Q: What does HSE12s give for Pd2SrAsP3 (Imm2, orthorhombic) (-0.8% equibiaxial strain in (010))?
A: The energy relative to the unstrained cell is 1.697 meV/atom and the mean in-plane stress, positive in tension is -1.709 GPa.

Task: estimate the r2SCAN+SOC result for Pb5In7 (Pmm2, orthorhombic) (under biaxial strain of +2.25% in the (001) plane, other dimensions fixed) (remark: doubtful).
Answer: energy relative to the unstrained cell 7.471 meV/atom

Task: estimate the DFT-r2SCAN result for 2H-YCuO2 (P63/mmc) (-2.4% biaxial strain in the (10-10) plane).
Answer: energy relative to the unstrained cell 15.72 meV/atom and mean in-plane stress, positive in tension -6.836 GPa

Q: What does SOGGA give for Ga4CuNi5 (P4/mmm, tetragonal) (under biaxial strain of -2.4% in the (001) plane, other dimensions fixed) (remark: doubtful)?
A: The energy relative to the unstrained cell is 16.74 meV/atom.

Q: What does DFT-r2SCAN give for InN (F-43m) (+4.5% shear strain between [110] and [001])?
A: The energy relative to the unstrained cell is 8.193 meV/atom and the shear stress is 3.765 GPa.

Task: estimate the GFN1-xTB (tight binding) result for Al2GaP2As (I4mm) (+1.5% biaxial strain in the (110) plane).
Answer: energy relative to the unstrained cell 4.576 meV/atom and mean in-plane stress, positive in tension 2.606 GPa

Task: estimate the DFT-r2SCAN result for Ga2Al4AsBi5 (P3m1, trigonal) (under biaxial strain of +2% in the (11-20) plane, other dimensions fixed).
Answer: energy relative to the unstrained cell 7.952 meV/atom and mean in-plane stress, positive in tension 2.078 GPa

Q: What does MACE-MPA-0 (machine-learned potential) give for IrPdNi4Ge4Si2 (I4mm) (+0.8% biaxial strain in the (100) plane)?
A: The energy relative to the unstrained cell is 0.938 meV/atom and the mean in-plane stress, positive in tension is 1.341 GPa.

Q: What does AM05 give for 2H delafossite AlCuO2 (under biaxial strain of +1.5% in the (10-10) plane, other dimensions fixed)?
A: The energy relative to the unstrained cell is 6.791 meV/atom and the mean in-plane stress, positive in tension is 6.987 GPa.

Task: estimate the DFT-PBEsol result for In3Co (P4_2/mnm, tetragonal) (ε_[110] = +0.75%, uniaxial).
Answer: energy relative to the unstrained cell 0.431 meV/atom and uniaxial stress, positive in tension 0.923 GPa

Q: What does DFT-PBEsol give for CeY3Rh4P4 (C2) (-1% biaxial strain in the (001) plane)?
A: The energy relative to the unstrained cell is 2.643 meV/atom and the mean in-plane stress, positive in tension is -2.316 GPa.

Task: estimate the DFT-PBEsol result for VCoNiSi3 (R3m) (+1.5% uniaxial strain along [1-100]).
Answer: energy relative to the unstrained cell 2.421 meV/atom and uniaxial stress, positive in tension 3.992 GPa

Task: estimate the PET-OMAD-S (machine-learned potential) result for MnP-type NiGe (+3.6% shear, axes [100] and [001]).
Answer: energy relative to the unstrained cell 5.226 meV/atom and shear stress 3.558 GPa

Q: What does PET-MAD-S 1.6 (machine-learned potential) give for RbCl2 (I4/mmm, tetragonal) (+3% equibiaxial strain in (110))?
A: The energy relative to the unstrained cell is 5.591 meV/atom and the mean in-plane stress, positive in tension is 0.779 GPa.

Task: estimate the PET-OMat-S (machine-learned potential) result for Cu3Co4Fe (Pmmm, orthorhombic) (+3% equibiaxial strain in (100)).
Answer: energy relative to the unstrained cell 7.905 meV/atom and mean in-plane stress, positive in tension 3.176 GPa

Task: estimate the PET-OMAD-S (machine-learned potential) result for CuSrBaP2 (Cmc2_1, orthorhombic) (+2% equibiaxial strain in (001)).
Answer: energy relative to the unstrained cell 4.704 meV/atom and mean in-plane stress, positive in tension 1.197 GPa

Q: What does GFN1-xTB (tight binding) give for Pb5CdSeTe5 (P3m1) (-2.4% biaxial strain in the (0001) plane, other dimensions held)?
A: The energy relative to the unstrained cell is 18.53 meV/atom and the mean in-plane stress, positive in tension is -4.379 GPa.

Q: What does SevenNet-l3i5 (machine-learned potential) give for BiIn2IrO8 (Cmmm, orthorhombic) (-0.8% equibiaxial strain in (001))?
A: The energy relative to the unstrained cell is 1.310 meV/atom and the mean in-plane stress, positive in tension is -2.008 GPa.

Task: estimate the GFN1-xTB (tight binding) result for Al6InP7 (R3m, rhombohedral) (ε_[11-20] = +2%, uniaxial).
Answer: energy relative to the unstrained cell 2.447 meV/atom and uniaxial stress, positive in tension 1.747 GPa

Task: estimate the DFT-PBEsol result for Sn2PbS3 (P-3m1, trigonal) (ε_[1-100] = -2.25%, uniaxial).
Answer: energy relative to the unstrained cell 2.509 meV/atom and uniaxial stress, positive in tension -1.377 GPa

Task: estimate the r2SCAN+D3(BJ) result for ordered GaTe0.5S0.5 (R3m, rhombohedral) (ε_[1-100] = -1%, uniaxial).
Answer: energy relative to the unstrained cell 0.730 meV/atom and uniaxial stress, positive in tension -0.834 GPa

Task: estimate the PET-OMAD-S (machine-learned potential) result for Ga3Al3AgSr (P4mm, tetragonal) (-0.5% equibiaxial strain in (100)).
Answer: energy relative to the unstrained cell 0.315 meV/atom and mean in-plane stress, positive in tension -0.560 GPa

Q: What does DFT-r2SCAN give for CuNb13O33 (C2/m) (+4.5% biaxial strain in the (100) plane, other dimensions held)?
A: The energy relative to the unstrained cell is 60.76 meV/atom and the mean in-plane stress, positive in tension is 12.90 GPa.

Task: estimate the r2SCAN+rVV10 result for rutile SnO2 (ε_[110] = +1.6%, uniaxial).
Answer: energy relative to the unstrained cell 3.428 meV/atom and uniaxial stress, positive in tension 5.648 GPa

Q: What does SCAN+rVV10 give for SiN2 (Pa-3) (-1.2% biaxial strain in the (001) plane)?
A: The energy relative to the unstrained cell is 6.798 meV/atom and the mean in-plane stress, positive in tension is -11.03 GPa.

Task: estimate the DFT-PBEsol result for Au3PdSr4 (Pmm2, orthorhombic) (ε_[001] = +1.5%, uniaxial).
Answer: energy relative to the unstrained cell 0.921 meV/atom and uniaxial stress, positive in tension 0.738 GPa

Task: estimate the EAM (force field) result for Al5TaTi4 (P4/mmm, tetragonal) (-0.8% equibiaxial strain in (001)) (remark: doubtful: it relaxed to a cell whose proportions differ from the given one's by over 8%).
Answer: energy relative to the unstrained cell 0.869 meV/atom and mean in-plane stress, positive in tension -1.008 GPa

Task: estimate the PET-MAD-S 1.6 (machine-learned potential) result for In2CuAgS4 (I-42m, tetragonal) (+2.25% shear, axes [001] and [110]).
Answer: energy relative to the unstrained cell 0.898 meV/atom and shear stress 0.579 GPa

Task: estimate the GFN1-xTB (tight binding) result for RuO2 (P42/mnm) (+3% shear strain between [110] and [001]).
Answer: energy relative to the unstrained cell 2.186 meV/atom and shear stress 2.193 GPa

Task: estimate the DFT-r2SCAN result for Sc2Sr2O5 (P4/mmm, tetragonal) (ε = -3% along [100], all other strain components zero).
Answer: energy relative to the unstrained cell 7.739 meV/atom and uniaxial stress, positive in tension -5.276 GPa

Task: estimate the PET-OMAD-S (machine-learned potential) result for ZnS (P3m1, trigonal) (+1% equibiaxial strain in (10-10)).
Answer: energy relative to the unstrained cell 1.566 meV/atom and mean in-plane stress, positive in tension 1.308 GPa

Q: What does PET-OMat-S (machine-learned potential) give for SnSr3Te4 (Pmm2, orthorhombic) (ε_[001] = -1%, uniaxial)?
A: The energy relative to the unstrained cell is 0.465 meV/atom and the uniaxial stress, positive in tension is -0.390 GPa.